First-principles data

Q: What does DFT-PBEsol give for LiS [P63/mmc] (+3% biaxial strain parallel to (0001))?
A: The atomic volume is 16.7 A^3/atom.